Within rVV10, ordered SiSbTe2.5Se0.5 (space group P1) is found to have a harmonic mean of the directional hole effective masses of 0.371 m0, a modulus of rigidity (Hill average) of 13.69 GPa, a Hill Young's modulus EH of 35.14 GPa, a highest Γ-point phonon frequency of the simulation cell of 473.0 1/cm, an E_mix (ref. SiSbTe3 and SiSbSe3, both R-3) of 3.094 meV atom⁻¹ and a Hill-averaged Poisson ratio of 0.283. Within HSE06, ordered ZnGe0.5Si0.5As2 (space group I-4) is found to have a harmonic mean of the directional hole effective masses of 0.184 m0. Na2SiSeO6 (space group R3) was studied in M11-L (remark: doubtful), where its harmonic mean of the directional hole effective masses equals 8.940 m0. BaMgTe2 (space group Pnma) was studied in TASK, where its harmonic mean of the directional hole effective masses equals 0.600 m0. Within r2SCAN, ScPO4 (space group P21/c) is found to have a harmonic mean of the directional hole effective masses of 1.161 m0. Within r2SCAN, Mg2ScNbO6 (space group Fm-3m) (remark: doubtful) is found to have a harmonic mean of the directional hole effective masses of 1.537 m0. CsBeBr3 (space group Cmc21) was studied in MS1, where its harmonic mean of the directional hole effective masses equals 2.002 m0. Al2AsSb (space group P-4m2) was studied in GAM, where its harmonic mean of the directional hole effective masses equals 0.166 m0, its modulus of rigidity (Hill average) equals 34.76 GPa, its Hill Young's modulus EH equals 85.15 GPa, its elastic constant C11 equals 103.0 GPa and its elastic constant C12 equals 16.31 GPa. Within vdW-DF3-opt1, RbK4AgSb2 (space group R-3m) is found to have a harmonic mean of the directional hole effective masses of 0.811 m0. Within PBEsol, Fr2CuAgS3O (space group Cm) (remark: doubtful) is found to have a harmonic mean of the directional hole effective masses of 2.024 m0. CsCuSi2 (space group P42/mmc) was studied in PBEsol (remark: doubtful), where its harmonic mean of the directional hole effective masses equals 0.519 m0. RbScGeBr2Cl4 (space group C2) was studied in vdW-DF-cx (remark: doubtful), where its harmonic mean of the directional hole effective masses equals 3.011 m0. YSbV2O8 (space group I-4m2) was studied in LDA, where its harmonic mean of the directional hole effective masses equals 1.320 m0. Within r2SCAN, Na2LiSb (space group P63/mmc) is found to have a harmonic mean of the directional hole effective masses of 0.449 m0. Within AM05, MgGa2GeN4 (space group I-4) is found to have a harmonic mean of the directional hole effective masses of 0.462 m0. Within r²SCAN+D3(BJ), CsRb2NbSe3Te (space group Cm) is found to have a harmonic mean of the directional hole effective masses of 2.275 m0 and a highest Γ-point phonon frequency of the simulation cell of 320.9 1/cm.